{"formula": "Ca-Rh-Sn compound CaRhSn", "sg": "P4/nmm", "xc": "r²SCAN", "interband part of Im ε(ω) at a photon energy of 3 eV": 9.6, "interband part of Im ε(ω) at a photon energy of 5 eV": 4.3}
{"formula": "Hf6PdTe2", "sg": "P-62m", "xc": "r²SCAN", "interband part of Im ε(ω) at a photon energy of 0.5 eV": 52, "interband part of Im ε(ω) at a photon energy of 0.75 eV": 49, "interband part of Im ε(ω) at a photon energy of 1 eV": 31, "interband part of Im ε(ω) at a photon energy of 1.25 eV": 31, "interband part of Im ε(ω) at a photon energy of 1.5 eV": 34, "interband part of Im ε(ω) at a photon energy of 2 eV": 19}
{"formula": "Pd8Sn2As", "sg": "P4/mmm", "xc": "r²SCAN", "interband part of Im ε(ω) at a photon energy of 0.5 eV": 37, "interband part of Im ε(ω) at a photon energy of 0.75 eV": 39, "interband part of Im ε(ω) at a photon energy of 1 eV": 59, "interband part of Im ε(ω) at a photon energy of 1.25 eV": 49, "interband part of Im ε(ω) at a photon energy of 1.5 eV": 39, "interband part of Im ε(ω) at a photon energy of 2 eV": 27}
{"formula": "MgCa2SbN", "sg": "P4/mmm", "xc": "r²SCAN", "interband part of Im ε(ω) at a photon energy of 3 eV": 8.3, "interband part of Im ε(ω) at a photon energy of 5 eV": 12}
{"formula": "Sc-Nb-Al compound ScNbAl2", "sg": "P4/mmm", "xc": "r²SCAN", "interband part of Im ε(ω) at a photon energy of 0.5 eV": 56, "interband part of Im ε(ω) at a photon energy of 0.75 eV": 33, "interband part of Im ε(ω) at a photon energy of 1 eV": 29, "interband part of Im ε(ω) at a photon energy of 1.25 eV": 19, "interband part of Im ε(ω) at a photon energy of 1.5 eV": 18, "interband part of Im ε(ω) at a photon energy of 2 eV": 16}
{"formula": "NaTa3N5", "sg": "Cmcm", "xc": "r²SCAN", "interband part of Im ε(ω) at a photon energy of 0.5 eV": 9.0, "interband part of Im ε(ω) at a photon energy of 0.75 eV": 9.6, "interband part of Im ε(ω) at a photon energy of 1 eV": 7.0, "interband part of Im ε(ω) at a photon energy of 1.25 eV": 9.6, "interband part of Im ε(ω) at a photon energy of 1.5 eV": 7.0, "interband part of Im ε(ω) at a photon energy of 2 eV": 3.4}
{"formula": "calcium nickel copper arsenide Ca2NiCuAs2", "sg": "P-6m2", "xc": "r²SCAN", "interband part of Im ε(ω) at a photon energy of 0.5 eV": 12, "interband part of Im ε(ω) at a photon energy of 0.75 eV": 24, "interband part of Im ε(ω) at a photon energy of 1 eV": 3.6, "interband part of Im ε(ω) at a photon energy of 1.25 eV": 8.6, "interband part of Im ε(ω) at a photon energy of 1.5 eV": 7.5, "interband part of Im ε(ω) at a photon energy of 2 eV": 7.7}
{"formula": "Y-Mg-Al compound Y3MgAl2", "sg": "P-3m1", "xc": "r²SCAN", "interband part of Im ε(ω) at a photon energy of 0.5 eV": 20, "interband part of Im ε(ω) at a photon energy of 0.75 eV": 12, "interband part of Im ε(ω) at a photon energy of 1 eV": 12, "interband part of Im ε(ω) at a photon energy of 1.25 eV": 25, "interband part of Im ε(ω) at a photon energy of 1.5 eV": 30, "interband part of Im ε(ω) at a photon energy of 2 eV": 28}
{"formula": "palladium bismuth phosphide Pd8BiP2", "sg": "C2/m", "xc": "r²SCAN", "interband part of Im ε(ω) at a photon energy of 0.5 eV": 72, "interband part of Im ε(ω) at a photon energy of 0.75 eV": 46, "interband part of Im ε(ω) at a photon energy of 1 eV": 39, "interband part of Im ε(ω) at a photon energy of 1.25 eV": 28, "interband part of Im ε(ω) at a photon energy of 1.5 eV": 22, "interband part of Im ε(ω) at a photon energy of 2 eV": 16}
{"formula": "ordered IrGa0.25Al0.75", "sg": "P4/mmm", "xc": "r²SCAN", "interband part of Im ε(ω) at a photon energy of 3 eV": 12, "interband part of Im ε(ω) at a photon energy of 5 eV": 8.0}
{"formula": "Ti3PtC", "sg": "Cmcm", "xc": "r²SCAN", "interband part of Im ε(ω) at a photon energy of 3 eV": 14, "interband part of Im ε(ω) at a photon energy of 5 eV": 9.9}
{"formula": "V-Mo compound V13Mo3", "sg": "Amm2", "xc": "r²SCAN", "interband part of Im ε(ω) at a photon energy of 3 eV": 22, "interband part of Im ε(ω) at a photon energy of 5 eV": 11}